Simulation summary

A surface Hf atom (bonded to 6 O, and to C of the adsorbate; 2.0 Å below the adsorbate-free surface's top heavy atom) beside intact adsorbed hexafluoroacetylacetone (enol) on hydroxylated monoclinic HfO2(-111), with 2.3 terminal OH, 2.3 bridging OH and 2.3 H2O per nm² (coverage 0.76 per nm²) was studied in HSE06 ΔSCF on r2SCAN+rVV10 geometries (remark: its lab check passed, but had no case like this; at best metastable, as a reacted form is lower; a bond of the surface opens; less sure for a transition metal in a compound), where its core-level Hf 4f7/2 binding-energy shift (relative to the substrate's own line) equals 0.11 eV.